- tetragonal Al₅ScLu₄ (P4/mmm), lattice parameters set to Lu₄ScIn₅ values: DFT (r2SCAN) density of states within about 0.2 eV of the Fermi level 0.663 states/eV per atom
- CoAg (R-3m), +0.8% biaxial strain in the (0001) plane: DFT (r2SCAN) density of states within about 0.2 eV of the Fermi level 0.534 states/eV per atom, mean Fermi velocity 5.339 10⁵ m/s, spin polarisation near the Fermi level -52.86 %, largest spin moment on one atom 2.062 μB, orbital moment of the most magnetic element 0.106 μB, energy relative to the unstrained cell 2.008 meV/atom
- tetragonal Co₈Fe (I4/mmm), uniaxially strained by -1% along [110]: DFT (r2SCAN) density of states within about 0.2 eV of the Fermi level 0.676 states/eV per atom, spin polarisation near the Fermi level -62.66 %, largest spin moment on one atom 2.864 μB
- tetragonal CrMo₂NbN₂ (P4mm), +3% biaxial strain parallel to (001), zero out-of-plane strain: DFT (r2SCAN) (remark: doubtful) density of states within about 0.2 eV of the Fermi level 0.516 states/eV per atom, spin polarisation near the Fermi level 11.98 %, largest spin moment on one atom 3.019 μB, energy relative to the unstrained cell 34.63 meV/atom, mean in-plane stress, positive in tension 14.42 GPa
- tetragonal Ni₂Pd₂CoFe₅ (P4/mmm): DFT (LDA) density of states within about 0.2 eV of the Fermi level 0.976 states/eV per atom, spin polarisation near the Fermi level -51.58 %, largest spin moment on one atom 2.749 μB
- rhombohedral Zn₂MgBa (R3m): TM density of states within about 0.2 eV of the Fermi level 0.751 states/eV per atom, mean Fermi velocity 3.949 10⁵ m/s
- orthorhombic Ti₂Zr₄BSb₂ (Amm2): DFT (PBEsol) density of states within about 0.2 eV of the Fermi level 0.399 states/eV per atom
- tetragonal InCuAg (I4/mmm): MS-PBEl density of states within about 0.2 eV of the Fermi level 0.399 states/eV per atom
- AlB2-type niobium diboride (P6/mmm): r2SCAN+SOC density of states within about 0.2 eV of the Fermi level 0.326 states/eV per atom
- orthorhombic CoY₃ (Cmcm): vdW-DF-C09 density of states within about 0.2 eV of the Fermi level 1.387 states/eV per atom
- Zn3Sb2 (C2/m), +1.2% biaxial strain in the (010) plane: DFT (LDA) (remark: doubtful: the average over energy may be far from the value at the Fermi level itself, and can even change the other way) density of states within about 0.2 eV of the Fermi level 0.029 states/eV per atom
- tetragonal PtCu₂Ti (P4/mmm): DFT (r2SCAN) density of states within about 0.2 eV of the Fermi level 0.857 states/eV per atom, mean Fermi velocity 3.407 10⁵ m/s, spin polarisation near the Fermi level 15.48 %, largest spin moment on one atom 0.583 μB
- rock-salt cadmium telluride, uniaxially strained by +0.8% along [001]: WC density of states within about 0.2 eV of the Fermi level 0.493 states/eV per atom, mean Fermi velocity 5.587 10⁵ m/s
- hexagonal SrAg₄CS (P6̄m2): PBEsol+D3(BJ)+SOC density of states within about 0.2 eV of the Fermi level 0.269 states/eV per atom
- tetragonal HgAsSb (P4/nmm): optB88-vdW density of states within about 0.2 eV of the Fermi level 0.379 states/eV per atom
- cubic Ir₂FeMg (Fm3̄m): DFT (PBEsol) density of states within about 0.2 eV of the Fermi level 0.514 states/eV per atom, mean Fermi velocity 4.041 10⁵ m/s, spin polarisation near the Fermi level 70.60 %, shear modulus (Hill average) 101.0 GPa, Young's modulus (Hill average) 262.0 GPa, elastic constant C11 303.2 GPa
- monoclinic VZrMg₂N₄ (P2/m): AM05 density of states within about 0.2 eV of the Fermi level 0.383 states/eV per atom
- orthorhombic Cu₃Cr (Pmmn), (001) in-plane biaxial strain of +2%: DFT (r2SCAN) density of states within about 0.2 eV of the Fermi level 0.431 states/eV per atom, largest spin moment on one atom 3.637 μB
- W2Mo2Ni (P1): hybrid DFT (HSE06) density of states within about 0.2 eV of the Fermi level 0.529 states/eV per atom
- tetragonal Au₂Rh₂Ca₄CN (I4/mmm): DFT (r2SCAN) density of states within about 0.2 eV of the Fermi level 0.257 states/eV per atom, shear modulus (Hill average) 42.20 GPa, Young's modulus (Hill average) 108.3 GPa, elastic constant C11 111.1 GPa, elastic constant C12 51.83 GPa, elastic constant C13 41.52 GPa
- tetragonal ZrTaHf (I4mm): DFT (r2SCAN) density of states within about 0.2 eV of the Fermi level 1.639 states/eV per atom, mean Fermi velocity 3.417 10⁵ m/s
- tetragonal Sn₂PbBeAs₄ (I4̄): DFT (PBEsol) density of states within about 0.2 eV of the Fermi level 0.510 states/eV per atom
- cubic LaP₂ (lanthanum diphosphide) (Fm3̄m): rSCAN density of states within about 0.2 eV of the Fermi level 1.035 states/eV per atom, mean Fermi velocity 5.361 10⁵ m/s
- orthorhombic HfSeTe (Immm), at p = 4.5 GPa: rVV10 density of states within about 0.2 eV of the Fermi level 0.077 states/eV per atom